DFT results

ωB97M-V//r2SCAN+rVV10 with a CCSD(T) cluster correction predicts that the reaction N-H* + SiMe3(NEt2) → N-SiMe3* + HNEt2 (first ligand exchange) on β-Si$_3$N$_4$(0001) bearing 6.0 NH$_2$ groups and 6.0 NH groups per nm² (1.50 nm² cell) (remark: r2SCAN+rVV10 missed its lab check on barriers; a higher saddle may lie on the way; includes a rearrangement after desorption) has an E$_a$,overall incl. desorption (largest energy increase from any state to a later one) of 1.85 eV.

r2SCAN+rVV10 on rescaled rev-vdW-DF2 geometries predicts that H diffusion into the Al/Sc-terminated Al$_3$Sc(111) surface (the most weakly bound atom of an adsorbed layer of 10.3 H atoms/nm² (9 per cell), with the others left on the surface, from its most stable site up to 2.15 Å deep to that 2.15 to 4.3 Å deep) (remark: not checked against measurements) has an overall activation energy (no ZPE) of 0.64 eV.